DFT results

Y2FeGa6 (Fm-3m, cubic), (111) slab, 19.8 Å thin film
functional: hybrid DFT (HSE06)
net spin moment: 0.27 μ_B/atom

ordered K0.5Na0.5TaO3 (Fm-3m, cubic), Ca(Na), 1/4 substitution
functional: DFT (r2SCAN)
unit-cell parameter a: 7.946 Å
average bond length at the dopant site (12 nearest neighbors): 2.756 Å
volume change per atom: 0.376 %

ordered GeS0.5Se0.25Te0.25 (Cc, monoclinic), I(Te), 1/4 substitution
functional: r2SCAN+rVV10
computed max. energy gap near E_F: 0.758 eV
computed energy gap between occupied and unoccupied states: 0.000 eV

RbSbO2 (C2/c, monoclinic), Cu(i)^0, periodic cell with 32 atoms
functional: DFT (r2SCAN)
total spin moment per cell: 1 μ_B
highest spin moment of any atom: 0.057 μ_B

VMoO5 (P4/n)
functional: PBEsol+DMFT
max. long-lived d moment (PM state): 0.798 μ_B
largest instantaneous d-shell magnetic moment: 1.590 μ_B

ordered Ga0.25Al0.75P0.5As0.5 (P3m1, trigonal), (11-20) slab, 9.8 Å thin film
functional: r2SCAN+rVV10
ionisation energy: 5.69 eV

Fe2Nb2O7 (C2/m), (010) surface, 12.1 Å film
functional: HSEsol
computed energy gap: 2.32 eV

hexagonal ZnS, Te(S), dopant: Te, 25%
functional: DD-r2SCANH
computed max. energy gap near E_F: 1.785 eV
computed energy gap between occupied and unoccupied states: 1.785 eV
experimental value: undoped ZnS (2H, P63mc): band gap 3.91 eV (2 K, gap at Gamma)

Mg2Pd5Al (Pbam, orthorhombic), (100) slab, 10.8 Å thin film
functional: r2SCAN+SOC
average DOS within approximately ±0.2 eV of the Fermi level: 0.295 states/eV per atom

CsRbTlSb (Imm2, orthorhombic), (010) slab, 12.4 Å thin film
functional: r2SCAN+SOC
electron affinity χ: 1.46 eV

ordered W0.2Mo0.8N (P-6m2, hexagonal), O(N) (site 3 of 3), 1/20 substitution
functional: DFT-PBEsol
average DOS within approximately ±0.4 eV of the Fermi level: 0.547 states/eV per atom

La3NTeSe (P21/m), (110) surface, 11.4 Å film
functional: DFT (r2SCAN)
computed energy gap: 0.00 eV

Cs5AuP2 (R-3m)
functional: DFT-PBEsol
Debye temperature from elastic constants: 118.3 K

Ca4ZrPd5 (P4/mmm, tetragonal)
functional: hybrid DFT (HSE06)
remark: doubtful
average DOS within approximately ±0.2 eV of the Fermi level: 0.349 states/eV per atom

Y4RuIr (C2/c, monoclinic), Au(Ir), 1/4 substitution
functional: DFT (r2SCAN)
unit-cell parameter a: 8.992 Å
lattice parameter b: 13.01 Å
unit-cell parameter c: 6.365 Å
average bond length at the dopant site (8 nearest neighbors): 3.063 Å
volume change per atom: 1.366 %

Mg3YSc3 (P63/m, hexagonal)
functional: r2SCAN+D3(BJ)-ATM
average DOS within approximately ±0.4 eV of the Fermi level: 1.293 states/eV per atom